WC predicts that the (110) tetragonal Ru2RhPt surface [#99] (film thickness 5.7 Å) has a workfunction of 5.0 eV.
GGA-PBEsol gives the (010) monoclinic PtSeTe surface [#12] (film thickness 8.0 Å) a workfunction of 5.0 eV.
r²SCAN predicts that the (100) tetragonal MgTaRh2 surface [#139] (film thickness 8.4 Å) has a workfunction of 4.4 eV.
r2SCAN+SOC gives the (110) tetragonal Y3Cu surface [#123] (film thickness 7.3 Å) a workfunction of 2.9 eV.